According to r2SCAN+rVV10 on r2SCAN geometries, interstitially incorporated Ga in amorphous Y2O3 (Fermi level at mid-gap) (remark: not checked against measurements; a learned potential made the glass) has a preferred charge state of 3 e. According to HSE06 on r2SCAN geometries, interstitial Zn at the Sb core of the 90° Shockley partial in GaSb (F-43m) (Burgers vector 1/6⟨112⟩, line along ⟨110⟩, glide plane (111), core structure: glide set, with the double-period reconstruction, one defect per 17.3 Å of line) (remark: not checked against measurements; an electronic state is unsure) has a ground-state charge of the core-segregated defect with E_F at the middle of the band gap of -2 e, a stable q (bulk site, E_F − E_V = E_g/2) of 0.00 e and a +2/0 charge-state transition energy in the bulk crystal, away from the dislocation, referenced to the bulk valence band edge of 0.02 eV. According to r2SCAN, atomic Rh incorporated interstitially in a-C:H ([H] = 36 at.%) (Fermi level at mid-gap) (remark: not checked against measurements; the glass is a bond-switching model) has a preferred charge state of 0.00 e. At the r2SCAN+rVV10 on r2SCAN geometries level, interstitially incorporated Ga in amorphous La2O3 (Fermi level at mid-gap) (remark: not checked against measurements; a learned potential made the glass) shows a preferred charge state of 3 e. At the DD-PBE0 on r2SCAN geometries level, interstitially incorporated Rh in amorphous Ta3N5 (Fermi level at mid-gap) (remark: not checked against measurements; a learned potential made the glass) shows a preferred charge state of 3 e. According to r2SCAN+rVV10 on r2SCAN geometries, interstitially incorporated Ti in amorphous La2O3 (Fermi level at mid-gap) (remark: not checked against measurements; a learned potential made the glass) has a preferred charge state of 4 e. At the r2SCAN+rVV10 on r2SCAN geometries level, one extra Sc atom in organosilicate glass (SiCOH) with a 1:1 methyl:Si ratio (Fermi level at mid-gap) (remark: not checked against measurements; the glass is a bond-switching model; a higher charge may be more stable) shows a preferred charge state of 1 e. At the PBEsol on r2SCAN geometries level, interstitially incorporated Ir in amorphous MgSiO3 (Fermi level at mid-gap) (remark: not checked against measurements; a learned potential made the glass) shows a preferred charge state of 0.00 e. According to r2SCAN+rVV10 on r2SCAN geometries, a single Ag impurity atom in glassy SiOₓ with x = 1.5 (Fermi level at mid-gap) (remark: not checked against measurements; the glass is a bond-switching model; charge or spin leaves the guest in some cells) has a preferred charge state of 0.00 e. According to PBEsol on r2SCAN geometries, an extra Co in BPSG doped at 3 B and 2 P per 14 Si (Fermi level at mid-gap) (remark: not checked against measurements; the glass is a bond-switching model) has a preferred charge state of 1 e. According to DD-PBE0 on r2SCAN geometries, interstitially incorporated Ta in amorphous SiO2 (Fermi level at mid-gap) (remark: not checked against measurements; a learned potential made the glass) has a preferred charge state of 1 e. At the HSE06 on r2SCAN geometries level, Cd dopant on the Si lattice site at the Shockley partial with 90° between its line and Burgers vector in Si (elemental silicon) (Fd-3m) (Burgers vector 1/6⟨112⟩, line along ⟨110⟩, glide plane (111), core structure: glide set, with the double-period reconstruction, one defect per 15.4 Å of line) (remark: not checked against measurements) shows a ground-state charge of the core-segregated defect with E_F at the middle of the band gap of 0.00 e, a stable q (bulk site, E_F − E_V = E_g/2) of -1 e, a charge transition level ε(0/-1) at the dislocation core, relative to the bulk VBM of 0.70 eV, a charge transition level ε(-1/-2) at the dislocation core, relative to the bulk VBM of 0.84 eV, a +1/0 charge-state transition energy in the bulk crystal, away from the dislocation, referenced to the bulk valence band edge of 0.20 eV and a 0/-1 charge-state transition energy in the bulk crystal, away from the dislocation, referenced to the bulk valence band edge of 0.47 eV. At the HSE06 on r2SCAN geometries level, interstitially incorporated Mo in amorphous As2Se3 (Fermi level at mid-gap) (remark: the same calculation in r2SCAN missed its lab check; a learned potential made the glass; no lower charge was tried; the guest binds to a flaw of the glass in some cells) shows a preferred charge state of 1 e. At the HSE06 on r2SCAN geometries level, an extra Ta atom in amorphous Al2O3 (Fermi level at mid-gap) (remark: not checked against measurements; a learned potential made the glass; a higher charge may be more stable) shows a preferred charge state of 3 e. According to r2SCAN+rVV10 on r2SCAN geometries, an added Be atom in a-SiN:H (H content 20 at.%) (Fermi level at mid-gap) (remark: not checked against measurements; the glass is a bond-switching model; no lower charge was tried; the guest binds to a flaw of the glass in some cells) has a preferred charge state of 0.00 e. At the HSE06 on r2SCAN geometries level, Pb on Ge's site at the Lomer edge dislocation in Ge (Fd-3m) (Burgers vector 1/2⟨110⟩, line along ⟨110⟩, glide plane (001), core structure: 5/7 ring, one defect per 16.1 Å of line) (remark: not checked against measurements; an electronic state is unsure; the crystal between the cell's cores is strongly sheared) shows a thermodynamically stable defect charge state at the core, E_F at 12% of the band gap above the VBM of 0.00 e and an equilibrium charge state q in the bulk for E_F = E_VBM + 12% of E_g of 0.00 e.